compound, space group, case, functional, remark, result
bare W(110), -, "surface W atom (bonded to 10 W, and to C and W of the adsorbate; level with the adsorbate-free surface's top heavy atom) beside the adsorbed product of the step W(CO)5* → W(CO)4* + CO* (earlier: W(CO)6 dissociates at its bond to CO), coverage 0.88 per nm²", r²SCAN on r²SCAN+rVV10 geometries, the product may have lower forms, "Bader charge of W (ground state) 0.21 e; Bader charge of W (with the core hole, counting its charge) -0.41 e"
adsorbate-free cubic-phase TaN(100) with structural distortion, -, "W atom (bonded to 6 F, and to N and Ta of the surface) of intact adsorbed WF6, coverage 0.65 per nm²", r²SCAN on r²SCAN+rVV10 geometries, "the thin slab distorts; the surface is metastable, as it has a lower form; a lower magnetic state wasn't used; a bond of the surface opens", "Bader charge of W (ground state) 2.25 e; Bader charge of W (with the core hole, counting its charge) 1.95 e; adsorbate's gain of Bader electrons with the core hole (which overstates the charge transfer) 1.13"
Ti2AlC, No. 194, "vacancy-mediated migration of W, starting from W on Al's site and a vacancy of Al, whose lowest pair has W moved to Ti's site", DFT (r2SCAN), -, Bader charge of W (in the lowest state) 0.07 e; magnetic moment of W (in the lowest state) 0.03 μB; relaxation volume (in the lowest state) -1.9 Å³; shortest W-C distance (in the lowest state) 2.10 Å
one excess W atom in organosilicate low-k dielectric (SiCOH) with 1/4 of bridges as CH2, -, "charge +3, mean over cells' lowest sites", DFT (r2SCAN), the glass is a bond-switching model, Bader charge of W 1.94 e; net spin moment 3 μB
bare MgO(100), -, "W atom (bonded to 4 N, and to O of the surface) of intact adsorbed W(NtBu)2(NMe2)2, coverage 0.57 per nm²", r²SCAN on r²SCAN+rVV10 geometries, -, "Bader charge of W (ground state) 2.47 e; Bader charge of W (with the core hole, counting its charge) 2.20 e; adsorbate's gain of Bader electrons with the core hole (which overstates the charge transfer) 0.23"